Crystal  Symmetry  Case  Method  Remark  Result
RhSe₂O₈  C2/m, No. 12  -  rev-vdW-DF2  -  mass density 4.133 g/cm3; mean NN distance 1.720 Å; lattice parameter along the a axis 9.596 Å; cell length b 6.867 Å; unit-cell edge length c 4.847 Å; conventional-cell β 102.0 °
ScPt₆Al  P4/mmm, No. 123  Al(Sc)× center, 32-atom supercell, referenced to the pure elements  MACE-MPA-0 (machine-learned potential)  -  E_f 1.48 eV
BaPtGa3  I4mm  (100) surface, 8.9 Å film  hybrid DFT (HSE06)  -  vacuum work function 3.51 eV
Al₂Ti₂GeO₉  C2/m, No. 12  N(O) center (site 1 of 7), 1 out of 18  DFT (LDA)  -  total magnetization of the cell 1 Bohr magnetons; maximum spin magnetic moment on a single atom 0.758 Bohr magnetons
AgInSeSO₈  Cm, No. 8  -  MACE-MPA-0 (machine-learned potential)  -  maximum zone-centre phonon frequency ω_max of the modelled cell 1128 1/cm; mixing enthalpy with respect to C2/m AgInSe₂O₈ and C2/m AgInS₂O₈ 4.807 meV atom⁻¹
Zr₄Rh₄SbAs₃  P-43m, No. 215  -  DFT (PBEsol)  -  ε(0) 22.8
Ga₆AlSb₇  R3, No. 146  V(Sb)× center (site 3 of 3), 28-atom supercell, referenced to the pure elements  PET-OMat-S (machine-learned potential)  -  E_f 2.80 eV
ScNbCo₂Sb₂  Pmn2₁, No. 31  -  hybrid DFT (HSE06)  -  computed max. energy gap near E_F 1.209 eV; computed gap between the highest occupied and lowest unoccupied levels 1.209 eV
NiPd7B4  Cm  -  DFT (r2SCAN)  -  average volume per atom 12.4 Å3/atom
Ba₂AuO₂I  R-3m, No. 166  (11-20) face, 8.7 Å thick film  hybrid DFT (HSE06)  -  E_vac − E_VBM 4.60 eV
Ca₆Sn₂O  Fm-3m, No. 225  -  SevenNet-l3i5+D3(BJ) (machine-learned potential)  -  bulk modulus 42 GPa
LaRuFeSi₂  I-4m2, No. 119  Y(La) center, 1 out of 5  rSCAN  -  N(E) within ~0.4 eV of E_F 0.634 states/eV per atom
SrPdZnGe₂  I-4m2, No. 119  -  MACE-MPA-0 (machine-learned potential)  -  average volume per atom 20.2 Å3/atom
V₂CrCo  P4/mmm, No. 123  (1 1 0) face, 6.1 Å thick film  DFT (PBEsol)  -  vacuum work function 4.77 eV
Ti₆FeIn₂  P-62m, No. 189  Hf(Ti) center (13-fold site), 1 out of 18  r2SCAN+SOC  -  N(E) within ~0.4 eV of E_F 1.084 states/eV per atom
SbSe₂  -  V(Sb)× center in a sheet, in the selenium-rich limit, using a cell of 48 atoms  DFT (r2SCAN)  doubtful  E_f 1.41 eV
LaAlPbGe  P3m1, No. 156  -  DFT (r2SCAN)  -  computed bandgap energy 0.00 eV
Ca₂LuSbO₆  R-3, No. 148  (11-20) face, 8.6 Å thick film  r2SCAN+D4  -  E_vac − E_VBM 5.97 eV
beta-Nb₂C  -  Hf(Nb) center, 1 out of 18  hybrid DFT (HSE06)  -  substitution energy E_sub 0.22 eV
Ta₅Au  Cmmm, No. 65  -  PET-MAD-S 1.6 (machine-learned potential)  without LO-TO splitting  highest optical phonon frequency at Γ 163 1/cm
NbW₃S₆Se₂  Imm2, No. 44  W-site vanadium (next to 6 S), 1 out of 6  HSE06+D3(BJ)  doubtful: it includes the strain energy of another functional's geometry  substitution energy E_sub -0.09 eV
L12 NbRu₃  Pm-3m, No. 221  Pt(Ru) center, 1 out of 24  DFT (r2SCAN)  -  N(E) within ~0.4 eV of E_F 1.003 states/eV per atom
K2AgSb  Cmcm  Se substituting for Sb, 12.5% Se  DFT (LDA)  -  computed max. energy gap near E_F 0.893 eV; computed gap between the highest occupied and lowest unoccupied levels 0.000 eV
Ti₄TaMn  C2/m, No. 12  (0 1 0) face, 4.4 Å thick film  DFT (r2SCAN)  -  N(E) within ~0.2 eV of E_F 1.383 states/eV per atom